First-principles data

crystal  symmetry  system  functional  remark  surface energy [J/m²]
Rb2In4Se7  P31c  (0001) surface  r2SCAN+rVV10  may be polar  0.30
Zn3Ti2GeN6  #8  (110) face  DFT-r2SCAN  may be polar  1.82
Zn2GaPN4  #4  (100) face  DFT-r2SCAN  -  1.54
β-diniobium nitride  #162  (21-31) face  DFT-r2SCAN  -  2.68
SrCuScS3  #63  (001) face  DFT-r2SCAN  -  0.68
germanium(IV) sulfide  #14  (001) face  DFT-r2SCAN  -  0.02
AuAl  #62  (101) face  DFT-r2SCAN  -  1.17
copper(II) metaphosphate  #15  (10-1) face  r2SCAN+U+rVV10  may be polar  1.50
Zr3SnO8  #215  (211) face  DFT-r2SCAN  -  1.39
Y5Pt2In4  #55  (401) face  DFT-r2SCAN  -  1.17
RaPdSi  #198  (410) face  DFT-PBEsol  -  0.94
Hg10GeTcSe4S8  #1  (011) face  r2SCAN+rVV10  -  0.29
Tl4SeCl2  I-42d  (100) surface  r2SCAN+rVV10  -  0.29
In3AsSe3  #8  (31-1) face  DFT-r2SCAN  -  0.46
GeMoO4  Cmmm  (201) surface  r2SCAN+U  -  1.38
Zn2Ga7As9  #44  (332) face  DFT-r2SCAN  -  0.71